DFT results

* LaBiRuO5 in P-1, #2: r2SCAN+rVV10 E_form -2.07 eV atom⁻¹
* CmFe3Si2 in P6/mmm: r²SCAN density 8.92 g/cc, ΔE vs. competing phases 79 meV/atom, cohesion energy 4.88 eV atom⁻¹, DOS at EF 0.28 per eV per atom
* Al2HfTe5 in P-6m2, #187: r2SCAN+rVV10 volume per atom 31.4 Å3/atom
* Co6Al19(310) slab in C2/m, #12, spin-unpolarized: r²SCAN surface energy γ 1.51 J m-2
* Y2MgSiO6 in P21: r2SCAN+U magnetization M 0.00 μB/atom
* NiCoMnMo4B7N7SeS7Br3Cl3 in P3, #143: r2SCAN+rVV10 (remark: the magnetic order is undecided) magnetization M 0.00 μB/atom
* tripotassium phosphide in P63/mmc, #194: r2SCAN+rVV10 E_form -0.36 eV atom⁻¹
* Cu2ScAlCr8S16 in P-4m2, #115: r²SCAN magnetization M 0.00 μB/atom